trigonal manganese cobalt germanide MnCoGe (P3m1); PBEsol; ρ(300 K): 49.0 micro-ohm cm
MoPt2-type WPt2; PBEsol with spin–orbit coupling; ρ(300 K): 16.0 micro-ohm cm
tetragonal Ti-Ag compound Ti2Ag (I4/mmm); r2SCAN; ρ(300 K): 22.0 micro-ohm cm
Nb3Rh (Pm-3n); r2SCAN; ρ(300 K): 32.0 micro-ohm cm